Simulation summary

Formula; Symmetry; System; Method; Remark; Result
Ge₂P₂Te; P3̄m1; atomically thin sheet, layer count 1; PBE+D3(BJ); -; workfunction 4.87 eV
CuS₂Zn; P3m1; Au-on-Cu substitution, (0001)-oriented, in-plane biaxial strain of +2%, 1 of 9 sites doped; DFT-PBEsol; -; substitution energy 0.67 eV
AlO₆Ti₃; R3; -; DFT-PBEsol; -; "D_calc 4.514 g/cc; ⟨dNN⟩ 1.937 Å; lattice parameter along the a axis 4.987 Å; cell parameter along the c axis 13.66 Å; average distance from Al to its 6 nearest neighbors 1.919 Å; average distance from Ti to its 6 nearest neighbors 2.033 Å"
HfNZr(1 0 0); Pmn2₁; 6.6 Å thick; r2SCAN+SOC; -; workfunction 3.14 eV
LiAlO₂ (lithium metaaluminate); P4₁2₁2; (0 0 1) slab, 6.3 Å thick; HSE06@PBE; -; calculated minimum direct band gap 5.534 eV
NiAuAg6In4; Cm; -; revTPSS; doubtful: it includes the strain energy of another functional's geometry; ΔHf -0.05 eV atom⁻¹
rutile GeO2; P42/mnm; neutral O vacancy, 24-atom cell, O-rich; DFT-PBE; -; energy of formation 4.33 eV
ordered Cd₀.₅Zn₀.₅S₀.₅Se₀.₅(112̄0); P3m1; 8.0 Å thick; HSE06@PBE; -; IP 6.49 eV
ordered InSe₀.₅S₀.₅; R3m; atomically thin sheet, layer count 1; DFT-PBE; doubtful; EA 4.58 eV
ordered AgBr₀.₇₅Cl₀.₂₅; Pm3̄m; neutral Br self-interstitial, 32-atom cell, μi = μi(pure element); DFT-PBE; -; energy of formation 0.88 eV
InAlN2; I-42d; Ge substituting for In, under +1.2% of biaxial strain in the (001) plane (on the ordered crystal's own axes), 1 in 8; DFT-PBEsol; -; "lattice parameter along the a axis 4.756 Å; cell parameter along the c axis 9.001 Å; average bond length at the dopant site (4 nearest neighbors) 1.963 Å; volume change per atom -0.698 %"
ordered Sn₀.₅Ge₀.₅(101̄0); P6₃/mmc; 7.1 Å thick; DFT-PBE; doubtful; D(E) averaged from about 0.2 eV below to about 0.2 eV above EF 0.500 states/eV per atom
Ag₃Au₂Cu₃; P4mm; -; DFT-PBEsol; -; D(E) averaged from about 0.4 eV below to about 0.4 eV above EF 0.265 states/eV per atom
ZrSiS (zirconium silicon sulfide); P4/nmm; neutral Si monovacancy, 24 atoms/cell; DFT-r2SCAN; -; calculated highest occupied to lowest unoccupied eigenvalue gap 0.000 eV
hexagonal-diamond germanium(0001); -; 6.7 Å layer with hydrogen surface passivation; rSCAN; -; EA 4.11 eV
FePtSi₄; R3̄m; -; DFT-PBEsol; -; "lattice parameter along the a axis 3.786 Å; cell parameter along the c axis 20.46 Å"
ordered Zr₁.₅Ti₁.₅VC₂N₂; P2/m; -; revTPSS; doubtful: it includes the strain energy of another functional's geometry; excess enthalpy over a mechanical mixture of R3̄m Ti₃VC₂N₂ and R3̄m Zr₃VC₂N₂ 50.08 meV per atom
Cd3S2Se; Cm; -; DFT-r2SCAN; -; average distance from S to its 4 nearest neighbors 2.557 Å
HfSe₆TaZr; Cm; atomically thin sheet, layer count 1; PET-OMAD-S (machine-learned potential); doubtful: it includes the strain energy of another functional's geometry; ΔHf -1.12 eV atom⁻¹
Au₃Mg₂(0001); P3̄m1; 11.2 Å thick; PBE+D3(BJ); doubtful: it includes the strain energy of another functional's geometry; γ_surf 1.06 J/m²
KLaO₆SnZr; I4/mmm; -; DFT-PBEsol; doubtful; me* 1.89 m_0
InBi; F-43m; (110) surface, 4.8 Å film; DFT-PBE; -; γ_surf 0.22 J/m²
AlGa₂Sb₃; P3m1; neutral Al monovacancy (site 1 of 2), 36-atom cell, μi = μi(pure element); DFT-PBE; doubtful: it includes the strain energy of another functional's geometry; energy of formation 1.74 eV
Zn5S4Se; I-4; Ga substituting for Zn (next to 4 S), 1 in 15; DFT-r2SCAN; doubtful: it includes the strain energy of another functional's geometry; substitution energy 1.87 eV